Calculated properties

We ran SOGGA on a (001)-oriented slab of ScHfAg (thickness ≈ 12 Å, indexed as {001} in the underlying tetragonal cell) and found that its density of states within about 0.2 eV of the Fermi level is 1.683 states/eV per atom. When rock-salt AgF(001) surface (12.2 Å slab) is calculated with PBEsol, the density of states within about 0.2 eV of the Fermi level is 0.455 states/eV per atom. When a (100)-oriented slab of Ba₃Pd₇In₂ (with a thickness of about 14 Å, orientation given in the ordered crystal's own axes) is calculated with HSE06 (remark: doubtful: a label or description may not fit the structure that was computed), the density of states within about 0.2 eV of the Fermi level is 0.397 states/eV per atom. When trigonal Zr₂TaC₂N(112̄0) surface (P3m1) (9.7 Å slab) is calculated with r²SCAN+SOC, the density of states within about 0.2 eV of the Fermi level is 0.342 states/eV per atom. When the (10-10) surface of Fe7Co2 (P-3m1) (6.9 Å film) is calculated with PBEsol (remark: doubtful), the density of states within about 0.2 eV of the Fermi level is 0.806 states/eV per atom and the spin polarisation near the Fermi level is -31.87 %. We ran PBEsol on monoclinic Nb₂S(100) surface (C2/m) (13.6 Å slab) and found that its density of states within about 0.2 eV of the Fermi level is 0.580 states/eV per atom. We ran mBEEF on the (101) surface of Co2PtAl3 (P4/mmm) (10.7 Å film) and found that its density of states within about 0.2 eV of the Fermi level is 0.414 states/eV per atom. We ran WC on a (110) film of TiRu2Si (about 15 Å thick, with Sn for the outermost Si) and found that its density of states within about 0.2 eV of the Fermi level is 0.397 states/eV per atom. We ran r²SCAN+SOC on tetragonal TaGeSb(100) surface (P4/nmm) (7.4 Å slab) and found that its density of states within about 0.2 eV of the Fermi level is 0.722 states/eV per atom. When rhombohedral Ta₅Mo₂ (R3̄m) is calculated with r2SCAN, the density of states within about 0.2 eV of the Fermi level is 0.934 states/eV per atom. When an atomically thin sheet of monoclinic Hf₂TaS₅Te (Cm) (1L) is calculated with LDA, the density of states within about 0.2 eV of the Fermi level is 0.368 states/eV per atom. When tetragonal WSi(101) surface (P4/nmm) (11.0 Å slab) is calculated with HSE06, the density of states within about 0.2 eV of the Fermi level is 0.214 states/eV per atom. We ran r2SCAN on hexagonal Zr₃Ru₂NiGa₃(101̄0) surface (P6̄2m) (18.4 Å slab) and found that its density of states within about 0.2 eV of the Fermi level is 0.631 states/eV per atom. We ran HISS on Ni7Ge2Si (I4/mmm) and found that its density of states within about 0.2 eV of the Fermi level is 0.276 states/eV per atom. We ran v2-sregTM on a (001)-oriented slab of Sc₃Ir₂Ga₄ (about 14 Å thick, orientation given in the ordered crystal's axes, with lead in place of the outermost gallium) and found that its density of states within about 0.2 eV of the Fermi level is 0.399 states/eV per atom. We ran HSEsol on tetragonal Ca₂RhN₂ (I4/mmm) and found that its density of states within about 0.2 eV of the Fermi level is 0.512 states/eV per atom. When monoclinic CaAg₂ZnF₈(010) surface (C2/m) (10.3 Å slab) is calculated with r2SCAN, the density of states within about 0.2 eV of the Fermi level is 0.486 states/eV per atom. When orthorhombic Sc₃MnC₃(001) surface (Cmcm) (7.0 Å slab) is calculated with PBEsol, the density of states within about 0.2 eV of the Fermi level is 0.583 states/eV per atom. We ran HSE12s on Mg4CuZn (I422) (remark: doubtful) and found that its density of states within about 0.2 eV of the Fermi level is 0.263 states/eV per atom. We ran r²SCAN+SOC on the (110) surface of CaLaS2 (P4/mmm) (11.5 Å film) and found that its density of states within about 0.2 eV of the Fermi level is 0.351 states/eV per atom. When PuSi (Pnma) is calculated with PBEsol, the density of states within about 0.2 eV of the Fermi level is 3.241 states/eV per atom, the spin polarisation near the Fermi level is 85.36 % and the largest spin moment on one atom is 4.932 μB. When monoclinic Pt₅Ni₇(001) surface (C2/m) (5.5 Å slab) is calculated with r2SCAN, the density of states within about 0.2 eV of the Fermi level is 0.942 states/eV per atom, the spin polarisation near the Fermi level is -57.80 % and the largest spin moment on one atom is 1.082 μB. When alpha-Po(311) surface (6.0 Å slab) is calculated with optPBE-vdW, the density of states within about 0.2 eV of the Fermi level is 0.355 states/eV per atom. When a (101̄0)-oriented slab of La₂Ir (approx. thickness 11 Å, Ce instead of the outermost La) is calculated with LDA (VWN), the density of states within about 0.2 eV of the Fermi level is 3.322 states/eV per atom, the spin polarisation near the Fermi level is 67.77 % and the largest spin moment on one atom is 0.818 μB. We ran SG4 on hexagonal Cu₅In(101̄0) surface (P6̄2m) (7.9 Å slab) and found that its density of states within about 0.2 eV of the Fermi level is 0.370 states/eV per atom. When tetragonal RhGaO₄(110) surface (I4₁md) (11.2 Å slab) is calculated with PBEsol, the density of states within about 0.2 eV of the Fermi level is 0.597 states/eV per atom. When tetragonal Au₂Zn₂In(100) surface (P4/mbm) (7.8 Å slab) is calculated with PBEsol, the density of states within about 0.2 eV of the Fermi level is 0.367 states/eV per atom. When MgZrSb2 (P-3m1) is calculated with r²SCAN+SOC, the density of states within about 0.2 eV of the Fermi level is 0.299 states/eV per atom and the mean Fermi velocity is 5.310 10⁵ m/s. When the (110) surface of RuZn4 (I4/m) (13.2 Å film) is calculated with HSE06, the density of states within about 0.2 eV of the Fermi level is 0.168 states/eV per atom. We ran TM on monoclinic Sc₄BBr₃Cl₂ (C2/m) and found that its density of states within about 0.2 eV of the Fermi level is 0.436 states/eV per atom. We ran r²SCAN+rVV10 on orthorhombic FeAl₅(001) surface (Pmma) (13.9 Å slab) and found that its density of states within about 0.2 eV of the Fermi level is 0.464 states/eV per atom. When orthorhombic MoP₂(100) surface (Cmc2₁) (9.4 Å slab) is calculated with MS-PBEl, the density of states within about 0.2 eV of the Fermi level is 0.603 states/eV per atom.